Within scalar-relativistic LDA, an isolated neutral Ne–Ne atom pair (energy: CM frame, scattering: classical, potential: repulsive part, state: lowest found) (remark: the same calculation in r2SCAN missed its lab check on noble gases' repulsion below 80 eV) is found to have a momentum-transfer cross section at 100 eV of 2.00 Å², a momentum-transfer cross section at 300 eV of 0.945 Å², a momentum-transfer cross section at 1000 eV of 0.410 Å² and a momentum-transfer cross section at 3000 eV of 0.158 Å².